First-principles data

According to PBEsol, TaWMo2C4 (tantalum tungsten molybdenum carbide) [No. 25] has an electron-phonon resistivity at 300 K of 18.8 μΩ·cm.